Task: estimate the HSE06 result for a defect pair of a vacancy on the aluminum sublattice and a substitutional magnesium impurity at the aluminum site (VAl–MgAl) in θ-aluminum(III) oxide (C2/m, no. 12) (charge -1, spin 3/2, on the Al site with 4 O at a mean 1.77 Å and the Al site with 6 O at a mean 1.93 Å, about Cs symmetry, nucleus: Mg with 6 O at 1.99 to 2.15 Å, part of the defect, 3.56 Å from the atom with the most spin) (remark: the ground state is unsure).
Answer: magnesium-25 quadrupole coupling constant eQV_zz/h -4.73 MHz, EFG asymmetry (V_xx − V_yy)/V_zz 0.49 and Voronoi spin population of the atom 0.000 electrons

Q: What does r2SCAN+rVV10//rev-vdW-DF2 give for NH2NH adsorbed on Mo(321) precovered with 3.0 (CH3)3CN per nm² (1.67 nm² cell) (remark: the same calculation in rev-vdW-DF2 missed its lab check on clean surfaces; the layer rearranges into a lower form than its reference; the search may have missed a lower arrangement of the layer; the clean surface's cell may differ in width)?
A: The ΔΔE_ads vs. clean surface (positive = weaker binding) is 0.40 eV.

Task: estimate the ωB97M-V/C-PCM//B3LYP-D4 result for HF + Al(OH)2(PH2)(H2O) → PH3 + AlF(OH)2(H2O) (in water) (in pure water, 1 M undissociated molecules, continuum solvation only) (remark: checked against only a few measurements).
Answer: Δ_rG(25 °C) -151.8 kJ/mol

Q: What does DD-RSH-CAM give for a substitutional tungsten impurity at the magnesium site (WMg) in MgZnO2 (Pmc2_1, no. 26) (ordered phase of the alloy) (remark: a further charge may be stable)?
A: The highest thermodynamically stable charge state is 4 e and the q_min (lowest stable charge state) is 0.00 e.